Q: What does rev-vdW-DF2 give for SiN(CH3)2 adsorbed on Mo(110)?
A: The nearest surface Mo distance from adsorbate Si is 2.46 Å, the C–N bond length in the adsorbate is 1.45 Å and the N–Si bond length in the adsorbate is 1.72 Å.